Q: What does r2SCAN-D4/SMD//B3LYP-D4 give for the aqueous cleavage of the Si-Sb bond of Si(OH)3-SbH2 (a cluster model of antimony-doped silicon) by F⁻ (extra explicit waters: 3, etchant: 1 M, mechanism: associative) (remark: this method missed its lab check)?
A: The Δ‡G at 25 °C (greatest increase from the reactants or any preceding local minimum) is 34.4 kJ mol⁻¹ and the base-10 logarithm of the per-bond Eyring rate in s⁻¹ at 25 °C and an etchant concentration of 1 mol L⁻¹ is 6.8.

Q: What does ωB97M-V/C-PCM//B3LYP-D4 give for acidic Si–O hydrolysis (cluster: Si(OH)₃-OSiH₃, model for: SiO₂, etchant: aq. H₃O⁺) (microsolvated by 6 extra waters, 1 mol/L etchant, associative route, not the most favorable path found) (remark: this method missed its lab check; probably too high, as the hydronium must stay beside the bond)?
A: The Δ‡G at 25 °C (greatest increase from the reactants or any preceding local minimum) is 79.9 kJ mol⁻¹.

Task: estimate the LC-ωPBE-D3(BJ)/SMD//B3LYP-D4 result for acidic Al–As hydrolysis (cluster: Al(OH)₂(H₂O)-AsH₂, model for: AlAs, etchant: aq. H₃O⁺) (hydrolysis reaction, 3 additional explicit waters, etchant concentration 1 mol/L) (remark: this method missed its lab check; the metal has fewer neighbors than in many solids, so may react far more easily than its film; the metal may hold too few waters; ωB97M-V's barriers on metals are below measured ones).
Answer: Δ‡G at 25 °C (greatest increase from the reactants or any preceding local minimum) 51.9 kJ mol⁻¹ and base-10 logarithm of the per-bond Eyring rate in s⁻¹ at 25 °C and an etchant concentration of 1 mol L⁻¹ 3.7

Task: estimate the ωB97M-V/SMD//B3LYP-D4 result for Ge–Si bond cleavage in GeH₂(SiH₃)-SiH₃ (a cluster model of SiGe) by HF₂⁻ in aqueous solution (explicit solvation by 2 extra waters, 1 molar etchant, direct channel, not via an adduct) (remark: this method missed its lab check; ωB97M-V's barriers for Ge and SiGe are far above those from measured etch rates).
Answer: Δ‡G at 25 °C (greatest increase from the reactants or any preceding local minimum) 155.5 kJ mol⁻¹, base-10 logarithm of the per-bond Eyring rate in s⁻¹ at 25 °C and an etchant concentration of 1 mol L⁻¹ -14.4 and log_10 of the per-bond second-order Eyring rate constant (M⁻¹ s⁻¹) at 25 °C in the dilute limit -14.4

Q: What does r2SCAN-D4/SMD//B3LYP-D4 give for the aqueous cleavage of the Si-Sb bond of SiH2(OH)-SbH2 (a cluster model of antimony-doped silicon) by water (helped by NH3) (extra explicit waters: 3, etchant: 1 M, mechanism: associative) (remark: this method missed its lab check)?
A: The Δ‡G at 25 °C (greatest increase from the reactants or any preceding local minimum) is 45.5 kJ mol⁻¹ and the base-10 logarithm of the per-bond Eyring rate in s⁻¹ at 25 °C and an etchant concentration of 1 mol L⁻¹ is 4.8.

Q: What does PBE0-D3(BJ)/SMD//B3LYP-D4 give for the reaction of NH₂OH, via its O atom, with the SiO₂ cluster model SiF₃-OSiH₃ that breaks the Si–O bond in aqueous solution (microsolvated by 3 extra waters, 1 mol/L etchant, associative route, not the most favorable path found) (remark: this method missed its lab check)?
A: The Δ‡G at 25 °C (greatest increase from the reactants or any preceding local minimum) is 52.0 kJ mol⁻¹.

Q: What does LC-ωPBE-D3(BJ)/SMD//B3LYP-D4 give for aqueous H₂O₂ + HF oxidation of the Si–H bond of Si(OH)₃-H (3 extra waters included explicitly, relative to the preassociated etchant at 1 M, multistep oxidation path) (remark: this method missed its lab check)?
A: The Δ‡G at 25 °C (greatest increase from the reactants or any preceding local minimum) is 133.8 kJ mol⁻¹ and the per-bond log10 TST rate (rate in s⁻¹) for 1 M preassociated etchant at T = 25 °C is -10.7.

Task: estimate the DLPNO-CCSD(T)/CBS//B3LYP-D4 plus ωB97M-V/SMD solvation result for HF₂⁻-induced rupture of the Si–O linkage of Si(OH)₃-OH in aqueous medium (extra explicit waters: 2, etchant: 1 M, mechanism: associative) (remark: this method missed its lab check).
Answer: Δ‡G at 25 °C (greatest increase from the reactants or any preceding local minimum) 43.1 kJ mol⁻¹ and base-10 logarithm of the per-bond Eyring rate in s⁻¹ at 25 °C and an etchant concentration of 1 mol L⁻¹ 5.2

Task: estimate the LC-ωPBE-D3(BJ)/SMD//B3LYP-D4 result for aqueous-phase Si–F hydrolysis of Si(OH)₃-F by H2O (+6 explicit H2O, pure H2O, associative, not the lowest path found) (remark: this method missed its lab check).
Answer: Δ‡G at 25 °C (greatest increase from the reactants or any preceding local minimum) 67.2 kJ mol⁻¹

Q: What does PBE0-D3(BJ)/SMD//B3LYP-D4 give for the acid hydrolysis of the Si–Si bond in the silicon cluster model SiH(OH)₂-SiH₃ by H₃O⁺ in aqueous solution (explicit solvation by 3 extra waters, 1 molar etchant, direct channel, not via an adduct) (remark: this method missed its lab check; probably too high, as the hydronium must stay beside the bond)?
A: The Δ‡G at 25 °C (greatest increase from the reactants or any preceding local minimum) is 139.5 kJ mol⁻¹ and the base-10 logarithm of the per-bond Eyring rate in s⁻¹ at 25 °C and an etchant concentration of 1 mol L⁻¹ is -11.6.

Task: estimate the ωB97M-V/C-PCM//B3LYP-D4 result for the aqueous-phase reaction of F⁻/NH₄⁺ with the low-k OSG model cluster Si(CH₃)₂(OH)–OSiH₃ that breaks the Si–O bond (3 extra explicit H2O, [preassociated etchant] = 1 M, associative mechanism) (remark: this method missed its lab check).
Answer: Δ‡G at 25 °C (greatest increase from the reactants or any preceding local minimum) 71.3 kJ mol⁻¹ and per-bond log10 TST rate (rate in s⁻¹) for 1 M preassociated etchant at T = 25 °C 0.3

Q: What does LC-ωPBE-D3(BJ)/SMD//B3LYP-D4 give for Hf–O bond cleavage in the hafnium silicate cluster model Hf(OSiH₃)₂(OH)–OSiH₃ by HF with H₃O⁺ in aqueous solution (3 extra explicit H2O, [preassociated etchant] = 1 M, via initial coordination of the entering group to the metal) (remark: this method missed its lab check; the metal has fewer neighbors than in many solids, so may react far more easily than its film; the metal may hold too few waters; ωB97M-V's barriers on metals are below measured ones; forms with a further bridge, which can be much lower, were left out)?
A: The overall free-energy barrier ΔG‡ (25 °C, largest climb from the reactants or any earlier minimum, even an off-pathway one) is 34.3 kJ mol⁻¹ and the per-bond log10 TST rate (rate in s⁻¹) for 1 M preassociated etchant at T = 25 °C is 6.8.